First-principles data

Calculations on Rb5H3Cl2 (space group C2/m, monoclinic) with r2SCAN+D4 yield an atomic volume of 30.3 Å³ per atom.
Calculations on TiNb2Mo4Al (space group R-3m) with PET-OMat-S (machine-learned potential) yield an atomic volume of 16.3 Å³ per atom.
With rVV10, we obtain for V4Se7S (space group P3m1, trigonal) an atomic volume of 20.5 Å³ per atom.
Calculations on Cs2GeBr6 (space group Fm-3m) with hybrid DFT (HSE06) yield an atomic volume of 36.9 Å³ per atom.
With DFT (PBEsol), we obtain for GaAuSr4 (space group P4/mmm, tetragonal) an atomic volume of 35.2 Å³ per atom.
With r2SCAN+D3(BJ), we obtain for Nb5Se2 (space group I4/mmm) an atomic volume of 18.6 Å³ per atom.
Calculations on GaAl3Zn4Ag4Te12 (space group P1, triclinic) with DFT (PBEsol) yield an atomic volume of 29.3 Å³ per atom.
Calculations on Al4Sc3Y (space group Im-3m, cubic) with hybrid DFT (HSE06) yield an atomic volume of 20.2 Å³ per atom.
Calculations on Ta2Nb9 (space group C2/m) with DFT (PBEsol) yield an atomic volume of 17.5 Å³ per atom.
With r2SCAN+D3(BJ)-ATM, we obtain for Al2In3Sb5 (space group Imm2, orthorhombic) an atomic volume of 32.3 Å³ per atom.
Calculations on Na2Te2AsPO10 (space group P1, triclinic) with DFT (PBEsol) yield an atomic volume of 13.9 Å³ per atom.
With DFT (PBEsol), we obtain for HfNiGe2 (space group P21/m) an atomic volume of 15.5 Å³ per atom.